According to rev-vdW-DF2, the reaction AlH3(N(CH3)3)* → AlH2(N(CH3)3)* + H* on Al/Sc-terminated Al3Sc(111) precovered with 5.2 I per nm² (slab area 1.16 × 10⁻¹⁴ cm² per cell) (remark: this method missed its lab check on clean surfaces' barriers) has an E<sub>a</sub>,app (from the gas-phase reactant) of -0.97 eV.
At the rev-vdW-DF2 level, the band of the symmetric N-C stretch of CH3 bonded to N (mixed with the torsion of OH bonded to Si; Si-O stretch of OH bonded to Si; the lower in wavenumber of 2 such; one mode per cell) at the reacting site after the step O-H* + SiMe2(NMe2)2 → O-SiMe(NMe2)2* + CH4 on α-cristobalite SiO<sub>2</sub>(101) surface with 4.9 single silanol groups per nm² (computational cell 1.6 nm² in area) (remark: not checked against measurements; the product may have lower forms) shows an integrated IR absorption intensity per cell, polarised along the surface normal of 38 km/mol.
According to HSE06 at r2SCAN's lattice, the N<sub>O</sub>-Ca<sub>Y</sub> associate in cubic Y<sub>2</sub>O<sub>3</sub> (Ia-3, no. 206) (charge +3, C1 symmetry, local vibrational mode: the 2nd highest of 3, an asymmetric O-N-O stretch) (remark: its lab check passed, but had no case like this) has a vibrational frequency in the harmonic approximation of 991 cm^-1.
According to BEEF-vdW on rev-vdW-DF2 geometries, an ordered monolayer of the phosphonic acid C2H7O3P (R-PO(OH)2 → RPO3H* + ½ H2, R = ethyl) on clean Rh(111) (packing density 3.22 molecules/nm², 1 per supercell) (remark: this kind of calculation missed its lab check; such changes were mostly too negative) has a work function difference (coated minus uncoated) of -1.28 eV.